First-principles data

When the (1 1 0) surface plane of RuZn₄ in No. 87 (8.8 Å thick film) is calculated with MACE-MPA-0 (machine-learned potential), the surface formation energy is 0.93 J/m². When the (1 0 1) surface plane of ZrTiPd in No. 123 (12.2 Å thick film) is calculated with PET-OMAD-S (machine-learned potential), the surface formation energy is 2.04 J/m². We ran HISS on the (1 1 0) surface plane of Sc₅Co₄Cu in No. 123 (4.3 Å thick film) (remark: doubtful: it includes the strain energy of another functional's geometry) and found that its surface formation energy is 1.90 J/m². When the (112̄0) surface plane of BaCuBi in No. 187 (11.6 Å thick film) is calculated with PET-MAD-S 1.6 (machine-learned potential), the surface formation energy is 0.72 J/m². When the (112̄0) surface plane of Cd₄SnS₄Se in No. 160 (7.8 Å thick film) is calculated with r2SCAN, the surface formation energy is 0.49 J/m². When the (112̄0) surface plane of AuInSb in No. 156 (10.1 Å thick film) is calculated with SOGGA (remark: doubtful: it includes the strain energy of another functional's geometry), the surface formation energy is 0.73 J/m². We ran vdW-DF3-opt2 on the (1 0 0) surface plane of LaRh₂P₂ in No. 129 (8.3 Å thick film) (remark: doubtful: it includes the strain energy of another functional's geometry) and found that its surface formation energy is 1.35 J/m². We ran vdW-DF3-opt1 on the (101̄1) surface plane of W₇Ni₆ in No. 166 (12.2 Å thick film) (remark: doubtful: it includes the strain energy of another functional's geometry) and found that its surface formation energy is 3.31 J/m².